Simulation summary

compound; system; functional; remark; ε(+2/+1) − E_VBM (monoclinic HfO₂) [eV]
V_O–H complex near the m-HfO₂(001)/a-SiO₂ interface; 0.2 Å into the monoclinic HfO2 from interface 1; HISS; "one site in one model; a metastable level in HSE06; the passivant doesn't stay bonded at the defect; the defect moves or rebonds away from this site; includes a wider rearrangement of the stack; its depth differs with its charge; the same calculation in HSE06 missed its lab check"; 2.88